Compound & Space group & Theory & Result \\
\hline
Ca$_4$U$_2$O$_9$ & P$\bar{3}$c1 & r2SCAN+U & magnitude of m$_s$(U) with SOC 0.81 μB \\
Na4MnSc3Te8 & R-3m & r2SCAN+rVV10 & magnitude of m$_s$(Mn) with SOC 4.25 μB; net spin moment μ$_S$ from a spin-orbit calculation 4.18 μB per formula unit \\
UHf$_3$Se$_8$ & C2/m & r2SCAN+rVV10 & magnitude of m$_s$(U) with SOC 1.75 μB \\
NiPt & C2/m & DFT (r2SCAN) & magnitude of m$_s$(Ni) with SOC 0.92 μB; magnitude of m$_s$(Pt) with SOC 0.36 μB; net spin moment μ$_S$ from a spin-orbit calculation 1.20 μB per formula unit \\
EuCm$_3$V$_4$O$_{16}$ & C222 & DFT (r2SCAN) & magnitude of m$_s$(Eu) with SOC 5.99 μB; absolute local spin moment on curium including SOC 6.22 μB; net spin moment μ$_S$ from a spin-orbit calculation 12.85 μB per formula unit \\
FeTa$_4$Se$_8$ & P6$_3$/mmc & DFT (r2SCAN) & magnitude of m$_s$(Fe) with SOC 3.22 μB; net spin moment μ$_S$ from a spin-orbit calculation 3.18 μB per formula unit \\
Y2VPt9 & P4/mmm & DFT (r2SCAN) & magnitude of m$_s$(V) with SOC 1.33 μB \\
RbNaReBr$_6$ & P$\bar{3}$1c & r2SCAN+rVV10 & magnitude of m$_s$(Re) with SOC 1.93 μB \\
Sr$_2$CuAtO$_6$ & I4/m & r2SCAN+U & magnitude of m$_s$(Cu) with SOC 0.61 μB \\
Fe$_2$SnI$_8$ & C2/m & r2SCAN+U+rVV10 & magnitude of m$_s$(Fe) with SOC 3.77 μB \\
VPd5Pt2 & Pbam & DFT (r2SCAN) & magnitude of m$_s$(V) with SOC 1.23 μB; net spin moment μ$_S$ from a spin-orbit calculation 0.84 μB per formula unit \\
AmVO$_4$ & Fddd & DFT (r2SCAN) & magnitude of m$_s$(Am) with SOC 5.22 μB \\